Simulation summary

We ran TM on ScCl₃ [P2₁/c] (external pressure of 8 GPa) and found that its harmonic mean of the directional hole effective masses is 0.910 m_0.
We ran GGA-PBEsol on IrWO₄ [Cmmm] ((100) biaxial strain, ε = +0.5%) and found that its D(E) averaged from about 0.2 eV below to about 0.2 eV above EF is 0.276 states/eV per atom, its strain energy Es is 0.943 meV/atom and its mean in-plane stress (negative in compression) is 3.049 GPa.